First-principles data

ordered Mg<sub>0.4</sub>Cd<sub>0.2</sub>Zn<sub>0.4</sub>Te (space group I-4m2) was studied in HSE06 hybrid DFT, where its lattice constant a equals 4.477 Å, its lattice constant c equals 31.96 Å, its density equals 4.819 g/cm³ and its mean distance to the nearest neighbour equals 2.727 Å.

Within r2SCAN meta-GGA, NbVO<sub>5</sub> (space group Cc) is found to have a shortest distance from O to its first shell of neighbours of 1.631 Å and a longest distance from O to its first shell of neighbours of 2.163 Å.